Formula & Space group & System & Theory & Remark & Result \\
\hline
MoOI adsorbed on O-precovered Mo(110) with 10.7 O atoms per nm² & - & slab cell with a surface area of 1.12 nm² & optB88-vdW//rev-vdW-DF2 & the same calculation in rev-vdW-DF2 missed its lab check on clean surfaces; the layer rearranges into a higher form than its reference, and a lower one may exist; the layer has a lower arrangement that the search missed & energy of adsorption (negative = exothermic) -4.64 eV; change in adsorption energy relative to the clean surface (positive = weaker binding) 1.80 eV \\
monoclinic indium gallium zinc oxide & #10 & interstitial oxygen complexed with aluminum replacing gallium (O_i–Al_Ga), Ga and Zn ordered in rows, charge +1, spin 1/2, about Cs symmetry, nucleus: In with 6 O at 2.16 to 2.24 Å, 4.62 Å from the atom with the most spin & PBEsol on HSE06 geometries & - & ¹¹⁵In nuclear quadrupole coupling constant 180 MHz; net spin within the atom's Voronoi cell -0.001 electrons \\